Calculated properties

aqueous cleavage of the Si-N bond of Si(OPO(OH)2)(OH)2-NHSiH3 (a cluster model of nitride in phosphoric acid) by HF2⁻, 3 extra explicit H2O, [etchant] = 1 M, associative pathway
functional: ωB97M-V/C-PCM//B3LYP-D4
remark: this method missed its lab check; ωB97M-V's Si-N barriers are far below those from measured etch rates
Gibbs energy of activation at 25 °C taken as the largest increase from the reactants or any preceding minimum: 44.2 kJ/mol
log10 k (Eyring, per bond, k in s⁻¹, 25 °C, 1 M etchant): 5.1

Si(OSiH₃)₃–CH₃ + H₃O⁺(aq) (Si–C acid hydrolysis, low-k OSG cluster model), direct reaction in 1 M etchant without forming an adduct, 3 extra explicit solvent waters
functional: ωB97M-V/C-PCM//B3LYP-D4
remark: this method missed its lab check; probably too high, as the hydronium must stay beside the bond
Gibbs energy of activation at 25 °C taken as the largest increase from the reactants or any preceding minimum: 197.9 kJ/mol
log10 k (Eyring, per bond, k in s⁻¹, 25 °C, 1 M etchant): -21.9

Si-Ge bond-breaking step in wet etching of SiGe (modeled by the SiH(SiH₃)₂-GeH₃ cluster) by liquid water, +3 explicit H2O, pure H2O, associative, not the lowest path found
functional: ωB97M-V/SMD//B3LYP-D4
remark: this method missed its lab check; ωB97M-V's barriers for Ge and SiGe are far above those from measured etch rates
Gibbs energy of activation at 25 °C taken as the largest increase from the reactants or any preceding minimum: 134.4 kJ/mol

Si–O bond cleavage in the silicon cluster model SiH(SiH₃)₂-OH by H₃PO₄ in aqueous solution, direct reaction in 1 M etchant without forming an adduct, 3 extra explicit solvent waters
functional: ωB97M-V/C-PCM//B3LYP-D4
remark: this method missed its lab check
Gibbs energy of activation at 25 °C taken as the largest increase from the reactants or any preceding minimum: 61.9 kJ/mol
log10 k (Eyring, per bond, k in s⁻¹, 25 °C, 1 M etchant): 2.0